First-principles data

gallium arsenide (No. 216), ordered alloy with germanium at a site fraction x = 1/8 on the gallium sublattice, neutral Ga$_{7}$GeAs$_{8}$ supercell, space group F$\bar{4}$3m, uniaxial tension along [111], all other stress components relaxed; r2SCAN; transverse strain (perpendicular to the load and to [1-10], at 15% tensile strain) -2.2 %; transverse strain (perpendicular to the load and to [1-10], at 16.7% tensile strain) -2.2 %; transverse strain (perpendicular to the load and to [1-10], at 17.5% tensile strain) -2.3 %; transverse strain (perpendicular to the load and to [1-10], at 18.8% tensile strain) -2.2 %; transverse strain (perpendicular to the load and to [1-10], at 20% tensile strain) -2.2 %
ruthenium (No. 194), under uniaxial compression along [0001], all other stress components relaxed; r2SCAN; transverse strain (along [2-1-10], at 0.8% compressive strain) 0.2 %; transverse strain (along [2-1-10], at 2% compressive strain) 0.5 %; transverse strain (along [2-1-10], at 4% compressive strain) 1.1 %; transverse strain (along [2-1-10], at 6% compressive strain) 1.8 %; transverse strain (along [2-1-10], at 8% compressive strain) 2.7 %; transverse strain (along [2-1-10], at 10% compressive strain) 3.8 %
lithium tantalate (No. 161), LiNbO$_{3}$ prototype, [10$\bar{1}$0] tensile loading, all other stresses zero; r2SCAN; transverse strain (perpendicular to the load and to [-12-10], at 10% tensile strain) -1.6 %
titanium (No. 194), [0001] tensile deformation with full transverse and shear relaxation; r2SCAN (remark: in r2SCAN the structure is unstable, or nearly so, even before it's strained); transverse strain (perpendicular to the load and to [2-1-10], at 30% tensile strain) -7.1 %; transverse strain (perpendicular to the load and to [2-1-10], at 32.5% tensile strain) -7.4 %; transverse strain (perpendicular to the load and to [2-1-10], at 35% tensile strain) -7.5 %; transverse strain (perpendicular to the load and to [2-1-10], at 37.5% tensile strain) -7.7 %; transverse strain (perpendicular to the load and to [2-1-10], at 40% tensile strain) -7.8 %; transverse strain (perpendicular to the load and to [2-1-10], at 42.5% tensile strain) -7.9 %
silicon (No. 227), [100] tensile deformation with full transverse and shear relaxation; r2SCAN; transverse strain (perpendicular to the load and to [010], at 1% tensile strain) -0.3 %; transverse strain (perpendicular to the load and to [010], at 2.5% tensile strain) -0.6 %; transverse strain (perpendicular to the load and to [010], at 5% tensile strain) -1.2 %; transverse strain (perpendicular to the load and to [010], at 7.5% tensile strain) -1.7 %; transverse strain (perpendicular to the load and to [010], at 10% tensile strain) -2.1 %; transverse strain (perpendicular to the load and to [010], at 12.5% tensile strain) -2.5 %
InP (F-43m), in tension along [110], other stresses relaxed; r2SCAN; transverse strain (perpendicular to the load and to [001], at 15% tensile strain) 0.5 %; transverse strain (perpendicular to the load and to [001], at 17.5% tensile strain) 0.6 %; transverse strain (perpendicular to the load and to [001], at 20% tensile strain) 0.7 %; transverse strain (perpendicular to the load and to [001], at 22.5% tensile strain) 0.9 %; transverse strain (perpendicular to the load and to [001], at 24.1% tensile strain) 0.9 %; transverse strain (perpendicular to the load and to [001], at 25% tensile strain) 0.9 %
WSi2 (I4/mmm), C11b structure, in tension along [101], other stresses relaxed; r2SCAN (remark: past the first instability in r2SCAN); transverse strain (along [010], at 12.5% tensile strain) -2.2 %; transverse strain (along [010], at 15% tensile strain) -2.8 %; transverse strain (along [010], at 17.5% tensile strain) -3.4 %
AlN (P63mc), ordered alloy with Ga on 1 of 2 Al sites, wurtzite structure, neutral AlGaN2 cell of symmetry P3m1, Ga fills whole (0001) planes, in tension along [0001], other stresses relaxed; r2SCAN; transverse strain (perpendicular to the load and to [2-1-10], at 1% tensile strain) -0.2 %; transverse strain (perpendicular to the load and to [2-1-10], at 2.5% tensile strain) -0.4 %; transverse strain (perpendicular to the load and to [2-1-10], at 5% tensile strain) -0.8 %; transverse strain (perpendicular to the load and to [2-1-10], at 7.5% tensile strain) -1.0 %; transverse strain (perpendicular to the load and to [2-1-10], at 10% tensile strain) -1.2 %; transverse strain (perpendicular to the load and to [2-1-10], at 12.5% tensile strain) -1.3 %
niobium nitride (No. 225), [100] tensile deformation with full transverse and shear relaxation; r2SCAN (remark: in r2SCAN the structure is unstable, or nearly so, even before it's strained); transverse strain (along [010], at 15% tensile strain) -2.5 %
zirconia (No. 137), tetragonal structure, in tension along [001], other stresses relaxed; r2SCAN; transverse strain (perpendicular to the load and to [100], at 1% tensile strain) -0.1 %; transverse strain (perpendicular to the load and to [100], at 2.5% tensile strain) -0.2 %
zinc oxide (No. 186), B4 structure, tensile axis ∥ [2$\bar{1}$$\bar{1}$0], uniaxial stress state; r2SCAN; transverse strain (perpendicular to the load and to [0001], at 1% tensile strain) -0.5 %; transverse strain (perpendicular to the load and to [0001], at 2.5% tensile strain) -1.2 %; transverse strain (perpendicular to the load and to [0001], at 5% tensile strain) -2.5 %; transverse strain (perpendicular to the load and to [0001], at 7.5% tensile strain) -3.8 %; transverse strain (perpendicular to the load and to [0001], at 10% tensile strain) -5.1 %; transverse strain (perpendicular to the load and to [0001], at 12.5% tensile strain) -6.6 %
lithium niobate (No. 161), LiNbO$_{3}$ prototype, [10$\bar{1}$0] tensile loading, all other stresses zero; r2SCAN; transverse strain (along [-12-10], at 1% tensile strain) -0.3 %; transverse strain (along [-12-10], at 2.5% tensile strain) -0.6 %; transverse strain (along [-12-10], at 5% tensile strain) -1.1 %; transverse strain (along [-12-10], at 7.5% tensile strain) -1.5 %; transverse strain (along [-12-10], at 8.8% tensile strain) -1.6 %; transverse strain (along [-12-10], at 10% tensile strain) -1.5 %
gallium nitride (No. 186), ordered alloy with scandium at a site fraction x = 1/6 on the gallium sublattice, wurtzite phase, neutral Ga$_{5}$ScN$_{6}$ cell with P31m symmetry, under uniaxial tensile stress in the [0001] direction; r2SCAN; transverse strain (perpendicular to the load and to [2-1-10], at 1% tensile strain) -0.2 %; transverse strain (perpendicular to the load and to [2-1-10], at 2.5% tensile strain) -0.6 %; transverse strain (perpendicular to the load and to [2-1-10], at 5% tensile strain) -1.1 %; transverse strain (perpendicular to the load and to [2-1-10], at 7.5% tensile strain) -1.5 %; transverse strain (perpendicular to the load and to [2-1-10], at 10% tensile strain) -1.8 %; transverse strain (perpendicular to the load and to [2-1-10], at 12.5% tensile strain) -2.0 %
molybdenum disilicide (No. 139), C11b, tension ∥ [001], all other σ$_{ij}$ = 0; r2SCAN (remark: past the first instability in r2SCAN); transverse strain (perpendicular to the load and to [100], at 10% tensile strain) -1.6 %; transverse strain (perpendicular to the load and to [100], at 12.5% tensile strain) -1.9 %; transverse strain (perpendicular to the load and to [100], at 15% tensile strain) -2.2 %; transverse strain (perpendicular to the load and to [100], at 17.5% tensile strain) -2.5 %; transverse strain (perpendicular to the load and to [100], at 20% tensile strain) -2.8 %; transverse strain (perpendicular to the load and to [100], at 22.5% tensile strain) -3.0 %
germanium (No. 227), stretched along [111] with all other stress components relaxed to a constant 2 GPa hydrostatic tension, stress and strain in excess of their hydrostatic values; r2SCAN; transverse strain (perpendicular to the load and to [1-10], at 15% tensile strain) -0.8 %; transverse strain (perpendicular to the load and to [1-10], at 16% tensile strain) -0.8 %; transverse strain (perpendicular to the load and to [1-10], at 17.5% tensile strain) -0.8 %; transverse strain (perpendicular to the load and to [1-10], at 20% tensile strain) -0.7 %
indium antimonide (No. 216), [100] tensile deformation with full transverse and shear relaxation; r2SCAN; transverse strain (along [010], at 1% tensile strain) -0.3 %; transverse strain (along [010], at 2.5% tensile strain) -0.8 %; transverse strain (along [010], at 5% tensile strain) -1.6 %; transverse strain (along [010], at 7.5% tensile strain) -2.3 %; transverse strain (along [010], at 10% tensile strain) -3.0 %; transverse strain (along [010], at 12.5% tensile strain) -3.5 %